1. 4H-SiC, Zr-for-Si substitution (Zr_Si), 4H, Si(k) site, neutral charge state, defect concentration 1×10²⁰ cm⁻³, directionally averaged: PBEsol (partly with r2SCAN force constants) + T-matrix and Boltzmann transport (remark: the same calculation in r2SCAN missed its lab check; from a small supercell, whose images affect the defect strongly) lattice thermal conductivity at 300 K with defect scattering from the mass difference only 189 W/m-K, phonon thermal conductivity at 300 K with defect-induced force-constant changes but no mass difference 217 W/m-K